Computed values

According to r2SCAN+rVV10, SnBeF4 (space group #85) has a density of 4.45 g/cm³, a formation energy with respect to competing phases of 17 meV/atom and a cohesive energy Ec of 4.78 eV atom⁻¹.
According to r2SCAN+rVV10, NbNBr (space group #59) has an E_form of -1.18 eV atom⁻¹.
According to hybrid DFT (HSE06), Fe3CoO6 (space group #8) has a theoretical smallest valence-to-conduction band separation at the same k-point of 3.16 eV, a density of 5.10 g/cm³ and a formation energy with respect to competing phases of 83 meV/atom.
At the r2SCAN+rVV10 level, MoOCl (space group #11) shows a magnetic moment of 0.00 Bohr magnetons per atom.
According to DFT-PBE, GaFe3As (space group #187) has an E_form of -0.02 eV atom⁻¹.
At the DFT (r2SCAN) level, Hg2AgNaF6 (space group #146) shows an E_form of -1.76 eV atom⁻¹.
According to BEEF-vdW against the same mixture, La4CNTeCl3 (space group #160) (compare: mixture) has a BEEF-vdW decomposition energy ΔEd (compound minus competing-phase mixture) of 295 meV/atom.
According to DFT (r2SCAN), Cr5NaSe8 (space group #12) has an E_form of -0.90 eV atom⁻¹.
According to hybrid DFT (HSE06), YbPbF4 (space group #141) has a theoretical smallest valence-to-conduction band separation at the same k-point of 1.68 eV, a density of 7.82 g/cm³ and a formation energy with respect to competing phases of 154 meV/atom.
At the r2SCAN+U level, Fe3CuLu4O12 (space group #2) shows an E_form of -2.71 eV atom⁻¹.
According to HSEsol, ZnK2As2 (space group #15) has a theoretical smallest valence-to-conduction band separation at the same k-point of 1.56 eV, a density of 3.47 g/cm³ and a formation energy with respect to competing phases of 114 meV/atom.
At the r2SCANh level, TiAlCdGdO6 (space group #7) shows a theoretical VBM–CBM gap of 4.47 eV.
According to a learned potential, quasi-harmonic to first order, on a structure that the potential relaxed and DFT didn't, rock-salt BaSe (space group Fm-3m) has an orientationally averaged coefficient of linear thermal expansion α at 300 K from a machine-learned interatomic potential of 12.1 ppm/K, an average linear CTE (300–1000 K, MLIP) of 12.3 ppm/K, a mean Grüneisen constant at 300 K using a machine-learned force field of 1.32, a MLIP-predicted isochoric thermal pressure coefficient at 300 K of 1.50 MPa/K, an a-axis CTE at 300 K (MLIP) of 12.1 ppm/K and an αb (300 K, MLIP) of 12.1 ppm/K.
According to r2SCAN+rVV10, FeAgRb2Cl6 (space group #166) has a density of 3.48 g/cm³, a formation energy with respect to competing phases of 16 meV/atom and a cohesive energy Ec of 3.33 eV atom⁻¹.
According to AFQMC on cohesion (against r2SCAN), Si3As4 (space group #215) has a cohesive energy correction ΔE_coh from AFQMC of 0.05 eV atom⁻¹.
According to DFT (r2SCAN), AgHoSe2 (space group #113) has a V/N of 24.2 A^3/atom.
According to r2SCAN+rVV10, TlHgSi5As3 (space group #160) has an elastic shear modulus of 18 GPa and an E-modulus of 45 GPa.
According to PBEsol with spin-orbit coupling in second variation, MnAcGe (space group #129) has an orbital moment mL of the most magnetic atom calculated with PBEsol of -0.016 μ_B.
According to r2SCAN+rVV10, Hf2BCl2 (space group #164) has a magnetic moment of 0.00 Bohr magnetons per atom.
According to DFT-PBE, AlCe2Si3 (space group #44) has a maximum on-site magnetic moment of 0.48 μ_B, a volume magnetization μ0M of 0.00 T, a magnitude of the spin polarization at the Fermi level of 0.0 % and a FM stabilisation energy against the most favourable competing order of -1 meV per magnetic atom.
At the r2SCAN+U level, CuUO4 (space group P21/c) shows a maximum on-site magnetic moment of 0.64 μ_B, a volume magnetization μ0M of 0.00 T and a FM stabilisation energy against the most favourable competing order of -6 meV per magnetic atom.
According to DFT (r2SCAN), LiMn2RuO6 (space group R3) has a V/N of 9.8 A^3/atom.
According to DFT-PBE, V3P (space group Pm-3n) has a density of 6.18 g/cm³, a formation energy with respect to competing phases of 27 meV/atom, a cohesive energy Ec of 5.56 eV atom⁻¹ and a D(EF) of 0.47 per eV per atom.
At the r2SCAN+rVV10 level, LiHoC2N4 (space group #58) shows a V/N of 12.6 A^3/atom.
According to hybrid DFT (HSE06), ScCaCs2I6 (space group #44) has a theoretical smallest valence-to-conduction band separation at the same k-point of 1.47 eV and a theoretical E_gap with SO coupling of 1.29 eV.
At the DFT (r2SCAN) level, Li7Sn (space group Fm-3m) shows a magnetic moment of 0.00 Bohr magnetons per atom.
According to DFT (r2SCAN), BeNaRbF4 (space group #143) has an E_form of -3.27 eV atom⁻¹.
At the DFT (r2SCAN) level, PdTl2F6 (space group #164) shows an E_form of -1.81 eV atom⁻¹.
At the r2SCAN+rVV10 level, lithium yttrium bromide (space group #5) shows an E_form of -1.89 eV atom⁻¹.
According to DFT (r2SCAN), GaNiTi (space group #189) has a bulk modulus K of 158 GPa.
At the r2SCAN+rVV10 level, OsKO3 (space group #227) shows a maximum on-site magnetic moment of 1.08 μ_B, a volume magnetization μ0M of 0.00 T and a FM stabilisation energy against the most favourable competing order of -202 meV per magnetic atom.
At the DFT (r2SCAN) level, Ca3Mn2As2F4 (space group I4/mmm) shows a V/N of 16.3 A^3/atom.